Computed values

Within PBEsol+SOC, the point defect V_B^{0} (site 1 of 2) in orthorhombic CaAlB3O7 [No. 67] (48-atom cell) is found to have a net spin magnetisation per cell of 2.999 μB, a highest spin magnetic moment among all atomic sites of 0.493 μB and a largest absolute orbital contribution to an atom's magnetic moment of 0.003 μB.

Within r2SCAN+rVV10, the point defect Se_Cl in triclinic ThTlTe2Cl [No. 2] (1 in 6) (remark: doubtful: the moment doesn't fit the electron count, so bands are partly filled on this k-mesh) is found to have a net spin magnetisation per cell of 0.694 μB and a highest spin magnetic moment among all atomic sites of 0.221 μB.

W substituting for Mg in Mg2C [Fm-3m] (1 in 32) was studied in r2SCAN+D3(BJ) (remark: doubtful: the moment doesn't fit the electron count, so bands are partly filled on this k-mesh), where its net spin magnetisation per cell equals 2.9 μB and its highest spin magnetic moment among all atomic sites equals 0.939 μB.

The point defect Si_Ga in orthorhombic ScGaAl2N4 [No. 65] (1 in 4) was studied in r2SCAN meta-GGA (remark: doubtful), where its net spin magnetisation per cell equals 0.403 μB and its highest spin magnetic moment among all atomic sites equals 0.132 μB.

Within PBEsol+SOC, the point defect Re_Sr in tetragonal strontium titanate [No. 140] (1 in 8) (remark: doubtful: the moment doesn't fit the electron count, so bands are partly filled on this k-mesh) is found to have a net spin magnetisation per cell of 2.449 μB, a highest spin magnetic moment among all atomic sites of 1.687 μB and a largest absolute orbital contribution to an atom's magnetic moment of 0.663 μB.

The point defect V_O^{0} in inverse perovskite rubidium auride oxide (40-atom cell) was studied in r2SCAN meta-GGA, where its net spin magnetisation per cell equals 0.094 μB and its highest spin magnetic moment among all atomic sites equals 0.003 μB.

Within LDA+U, a vanadium-for-Cd substitution in orthorhombic Cd2GeAs4 [No. 62] (1 in 8) is found to have a net spin magnetisation per cell of 3.002 μB and a highest spin magnetic moment among all atomic sites of 2.624 μB.

Within r2SCAN+D3(BJ)-ATM, the point defect Mg_Li (site 1 of 2) in triclinic Li3IrO4 [No. 2] (1 in 18) (remark: doubtful) is found to have a net spin magnetisation per cell of 0.347 μB and a highest spin magnetic moment among all atomic sites of 0.877 μB.

The point defect Hg_Ga (site 2 of 2) in monoclinic CaGa4O7 [No. 15] (1 in 8) was studied in DFT (PBEsol), where its net spin magnetisation per cell equals 1 μB and its highest spin magnetic moment among all atomic sites equals 0.336 μB.

Within r2SCAN+rVV10, the point defect Te_Bi^{0} (site 3 of 4) in monoclinic ordered Bi2S1.5Te1.5 [No. 8] (30-atom cell) (remark: doubtful: the moment doesn't fit the electron count, so bands are partly filled on this k-mesh) is found to have a net spin magnetisation per cell of 0.778 μB and a highest spin magnetic moment among all atomic sites of 0.193 μB.

Within r2SCAN meta-GGA, Sb substituting for Pb in Pb2Ti3O8 [P-1] (1 in 4) is found to have a net spin magnetisation per cell of 1 μB and a highest spin magnetic moment among all atomic sites of 0.317 μB.

Within PBEsol+SOC, a neutral Sc vacancy (site 4 of 4) in Sc4InGaN6 [Pmm2] (24-atom cell) (remark: doubtful: the moment doesn't fit the electron count, so bands are partly filled on this k-mesh) is found to have a net spin magnetisation per cell of 0.636 μB, a highest spin magnetic moment among all atomic sites of 0.172 μB and a largest absolute orbital contribution to an atom's magnetic moment of 0.000 μB.

A neutral Mg vacancy (site 5 of 5) in Mg15Mn [P-6m2] (48-atom cell) was studied in DFT (PBEsol) (remark: doubtful), where its net spin magnetisation per cell equals 11.45 μB.

Within r2SCAN meta-GGA, the point defect Rh_In in cubic indium germanate [No. 227] (1 in 8) is found to have a net spin magnetisation per cell of 2 μB and a highest spin magnetic moment among all atomic sites of 1.313 μB.

The point defect Ir_Si (site 2 of 2) in kyanite (Al2SiO5) [No. 2] (1 in 4) was studied in r2SCAN meta-GGA, where its net spin magnetisation per cell equals 1 μB and its highest spin magnetic moment among all atomic sites equals 0.473 μB.

Within MS-B86bl, the point defect P_N (next to 2 Fe) in orthorhombic Ac2FeN3 [No. 71] (1 in 18) (remark: doubtful: the moment doesn't fit the electron count, so bands are partly filled on this k-mesh) is found to have a net spin magnetisation per cell of 1.072 μB and a highest spin magnetic moment among all atomic sites of 2.964 μB.